Simulation summary

| compound | symmetry | functional | result |
|---|---|---|---|
| Se | C2221, no. 20 | r²SCAN+rVV10 | number of electrons in occupied 4p states per Se atom 4.1; Se 4p-band center vs. VBM (occupied states) -2.98 eV |
| La2Pt5Zn5 | Pmmm, no. 47 | r²SCAN | number of electrons in occupied 3d states per Zn atom 10; DOS-weighted average of E − E_F over occupied Zn 3d states -7.50 eV |